First-principles data

[scalar-relativistic PBE0] sodium–strontium neutral-atom pair in isolation, lowest electronic state found, relative to the separate atoms (remark: not checked against measurements): interaction energy (0.5 Å apart) = 880.4 eV, interaction energy (0.6 Å apart) = 510.4 eV, interaction energy (0.7 Å apart) = 299.5 eV, interaction energy (0.8 Å apart) = 185.3 eV, interaction energy (0.9 Å apart) = 121.3 eV, interaction energy (1 Å apart) = 83.36 eV
[scalar-relativistic Hartree-Fock] boron–carbon neutral-atom pair in isolation, lowest electronic state found, relative to the separate atoms (remark: not checked against measurements): interaction energy (1.2 Å apart) = -1.607 eV
[scalar-relativistic r2SCAN] lithium–sodium neutral-atom pair in isolation, lowest electronic state found, relative to the separate atoms (remark: not checked against measurements): interaction energy (0.6 Å apart) = 78.71 eV, interaction energy (0.7 Å apart) = 47.64 eV, interaction energy (0.8 Å apart) = 29.27 eV, interaction energy (0.9 Å apart) = 18.46 eV, interaction energy (1 Å apart) = 12.05 eV, interaction energy (1.1 Å apart) = 8.182 eV
[scalar-relativistic CCSD(T)] an isolated pair of neutral Ar and Ni atoms, lowest electronic state found, relative to the separate atoms (remark: not checked against measurements): interaction energy (2 Å apart) = 1.082 eV, interaction energy (2.2 Å apart) = 0.475 eV
[scalar-relativistic r2SCAN] sodium–krypton neutral-atom pair in isolation, lowest electronic state found, relative to the separate atoms (remark: not checked against measurements): interaction energy (0.2 Å apart) = 7614.4 eV, interaction energy (0.25 Å apart) = 4793.9 eV, interaction energy (0.3 Å apart) = 3144.3 eV, interaction energy (0.35 Å apart) = 2140.0 eV, interaction energy (0.4 Å apart) = 1510.9 eV, interaction energy (0.45 Å apart) = 1104.7 eV
[scalar-relativistic Hartree-Fock] an isolated pair of neutral Ta and Tl atoms, lowest electronic state found, relative to the separate atoms (remark: not checked against measurements): interaction energy (0.45 Å apart) = 7795.8 eV, interaction energy (0.5 Å apart) = 5450.1 eV, interaction energy (0.6 Å apart) = 2788.8 eV, interaction energy (0.7 Å apart) = 1546.2 eV, interaction energy (0.8 Å apart) = 897.7 eV, interaction energy (0.9 Å apart) = 540.3 eV
[scalar-relativistic LDA] vanadium–zirconium neutral-atom pair in isolation, lowest electronic state found, relative to the separate atoms (remark: not checked against measurements): interaction energy (2 Å apart) = -4.753 eV
[scalar-relativistic Hartree-Fock] oxygen–zirconium neutral-atom pair in isolation, lowest electronic state found, relative to the separate atoms (remark: not checked against measurements): interaction energy (1 Å apart) = 38.67 eV, interaction energy (1.1 Å apart) = 20.61 eV, interaction energy (1.2 Å apart) = 9.874 eV, interaction energy (1.3 Å apart) = 3.350 eV, interaction energy (1.4 Å apart) = -0.601 eV, interaction energy (1.5 Å apart) = -2.872 eV
[scalar-relativistic ωB97M-V] hydrogen–fluorine neutral-atom pair in isolation, lowest electronic state found, relative to the separate atoms (remark: not checked against measurements): interaction energy (0.05 Å apart) = 1930.3 eV, interaction energy (0.07 Å apart) = 1246.1 eV, interaction energy (0.1 Å apart) = 759.7 eV, interaction energy (0.125 Å apart) = 544.6 eV, interaction energy (0.15 Å apart) = 406.5 eV, interaction energy (0.2 Å apart) = 241.8 eV
[scalar-relativistic r2SCAN] an isolated pair of neutral Hf and Au atoms, lowest electronic state found, relative to the separate atoms (remark: not checked against measurements; lacks spin-orbit coupling, which matters here): interaction energy (1.8 Å apart) = 4.849 eV, interaction energy (2 Å apart) = -0.357 eV, interaction energy (2.2 Å apart) = -2.483 eV
[scalar-relativistic Hartree-Fock] silicon–cesium neutral-atom pair in isolation, lowest electronic state found, relative to the separate atoms (remark: not checked against measurements): interaction energy (0.25 Å apart) = 8101.6 eV, interaction energy (0.3 Å apart) = 5408.4 eV, interaction energy (0.35 Å apart) = 3711.4 eV, interaction energy (0.4 Å apart) = 2609.6 eV, interaction energy (0.45 Å apart) = 1896.4 eV, interaction energy (0.5 Å apart) = 1423.1 eV
[scalar-relativistic Hartree-Fock] chlorine–mercury neutral-atom pair in isolation, lowest electronic state found, relative to the separate atoms (remark: not checked against measurements): interaction energy (1.3 Å apart) = 43.48 eV, interaction energy (1.4 Å apart) = 28.69 eV, interaction energy (1.5 Å apart) = 18.64 eV, interaction energy (1.6 Å apart) = 11.81 eV, interaction energy (1.8 Å apart) = 4.121 eV, interaction energy (2 Å apart) = 0.818 eV
[scalar-relativistic Hartree-Fock] carbon–cadmium neutral-atom pair in isolation, lowest electronic state found, relative to the separate atoms (remark: not checked against measurements): interaction energy (1 Å apart) = 47.33 eV, interaction energy (1.1 Å apart) = 31.36 eV, interaction energy (1.2 Å apart) = 21.08 eV, interaction energy (1.3 Å apart) = 14.21 eV, interaction energy (1.4 Å apart) = 9.362 eV, interaction energy (1.5 Å apart) = 5.892 eV
[scalar-relativistic PBE0] an isolated pair of neutral K and Ga atoms, lowest electronic state found, relative to the separate atoms (remark: not checked against measurements): interaction energy (0.5 Å apart) = 1122.9 eV, interaction energy (0.6 Å apart) = 600.4 eV, interaction energy (0.7 Å apart) = 348.0 eV, interaction energy (0.8 Å apart) = 217.5 eV, interaction energy (0.9 Å apart) = 142.8 eV, interaction energy (1 Å apart) = 95.81 eV
[scalar-relativistic LDA] an isolated pair of neutral Zr and Bi atoms, lowest electronic state found, relative to the separate atoms (remark: not checked against measurements): interaction energy (0.35 Å apart) = 11090.8 eV, interaction energy (0.4 Å apart) = 7632.5 eV, interaction energy (0.45 Å apart) = 5345.0 eV, interaction energy (0.5 Å apart) = 3834.2 eV, interaction energy (0.6 Å apart) = 2122.0 eV, interaction energy (0.7 Å apart) = 1247.1 eV
[scalar-relativistic PBE0] rubidium–cadmium neutral-atom pair in isolation, lowest electronic state found, relative to the separate atoms (remark: not checked against measurements): interaction energy (0.3 Å apart) = 10569.3 eV, interaction energy (0.35 Å apart) = 7196.8 eV, interaction energy (0.4 Å apart) = 5090.2 eV, interaction energy (0.45 Å apart) = 3582.2 eV, interaction energy (0.5 Å apart) = 2594.8 eV, interaction energy (0.6 Å apart) = 1477.3 eV
[scalar-relativistic CCSD(T)] an isolated pair of neutral Pd and Xe atoms, lowest electronic state found, relative to the separate atoms (remark: not checked against measurements): interaction energy (1.6 Å apart) = 19.10 eV, interaction energy (1.8 Å apart) = 7.251 eV, interaction energy (2 Å apart) = 2.225 eV, interaction energy (2.2 Å apart) = 0.260 eV, interaction energy (2.4 Å apart) = -0.376 eV
[scalar-relativistic r2SCAN] rubidium–thallium neutral-atom pair in isolation, lowest electronic state found, relative to the separate atoms (remark: not checked against measurements; lacks spin-orbit coupling, which matters here): interaction energy (3 Å apart) = -0.250 eV
[scalar-relativistic Hartree-Fock] silver–indium neutral-atom pair in isolation, lowest electronic state found, relative to the separate atoms (remark: not checked against measurements): interaction energy (0.8 Å apart) = 646.7 eV, interaction energy (0.9 Å apart) = 408.7 eV, interaction energy (1 Å apart) = 264.9 eV, interaction energy (1.1 Å apart) = 174.7 eV, interaction energy (1.2 Å apart) = 116.2 eV, interaction energy (1.3 Å apart) = 76.04 eV
[scalar-relativistic LDA] calcium–tungsten neutral-atom pair in isolation, lowest electronic state found, relative to the separate atoms (remark: not checked against measurements; lacks spin-orbit coupling, which matters here): interaction energy (1 Å apart) = 136.0 eV, interaction energy (1.1 Å apart) = 85.71 eV, interaction energy (1.2 Å apart) = 54.76 eV, interaction energy (1.3 Å apart) = 34.61 eV, interaction energy (1.4 Å apart) = 21.07 eV, interaction energy (1.5 Å apart) = 12.36 eV
[scalar-relativistic r2SCAN] krypton–bismuth neutral-atom pair in isolation, lowest electronic state found, relative to the separate atoms (remark: not checked against measurements): interaction energy (0.35 Å apart) = 10197.0 eV, interaction energy (0.4 Å apart) = 7048.8 eV, interaction energy (0.45 Å apart) = 4964.5 eV, interaction energy (0.5 Å apart) = 3548.1 eV, interaction energy (0.6 Å apart) = 1943.2 eV, interaction energy (0.7 Å apart) = 1147.8 eV
[scalar-relativistic ωB97M-V] aluminum–zirconium neutral-atom pair in isolation, lowest electronic state found, relative to the separate atoms (remark: not checked against measurements): interaction energy (0.2 Å apart) = 9724.9 eV, interaction energy (0.25 Å apart) = 5996.2 eV, interaction energy (0.3 Å apart) = 3904.8 eV, interaction energy (0.35 Å apart) = 2680.6 eV, interaction energy (0.4 Å apart) = 1925.7 eV, interaction energy (0.45 Å apart) = 1423.1 eV
[scalar-relativistic MP2] hydrogen–iodine neutral-atom pair in isolation, lowest electronic state found, relative to the separate atoms (remark: not checked against measurements): interaction energy (0.25 Å apart) = 699.3 eV, interaction energy (0.3 Å apart) = 470.0 eV, interaction energy (0.35 Å apart) = 324.7 eV, interaction energy (0.4 Å apart) = 230.8 eV, interaction energy (0.45 Å apart) = 168.8 eV, interaction energy (0.5 Å apart) = 126.5 eV
[scalar-relativistic Hartree-Fock] vanadium–selenium neutral-atom pair in isolation, lowest electronic state found, relative to the separate atoms (remark: not checked against measurements): interaction energy (0.6 Å apart) = 732.0 eV, interaction energy (0.7 Å apart) = 448.1 eV, interaction energy (0.8 Å apart) = 286.0 eV, interaction energy (0.9 Å apart) = 183.9 eV, interaction energy (1 Å apart) = 116.5 eV, interaction energy (1.1 Å apart) = 75.04 eV